DFT results

According to PBEsol, a (1 1 1) slab of vacancy-ordered double perovskite cesium hexachlorohafnate (17.8-Å-thick slab) has a surface energy γ of 0.06 J m-2.
At the r2SCAN level, a germanium substitutional on carbon in HfZrC₂ (R-3m) (1-in-32 replacement) shows a cell length a of 3.324 Å, a lattice constant c of 16.29 Å, a mean distance between the dopant and its 6 nearest neighbours of 2.500 Å and an atomic volume change ΔΩ/Ω0 of 1.682 %.
According to LDA, CuSnO₂ (P4mm) (remark: doubtful) has an average DOS within approximately ±0.2 eV of the Fermi level of 0.378 states/eV per atom and an avg. Fermi velocity vF of 3.729 10⁵ m/s.
According to PBE, Sr₂Ba₂IrRhO₈ (Amm2) (remark: doubtful: it includes the strain energy of another functional's geometry) has a ΔHf of -1.90 eV per atom.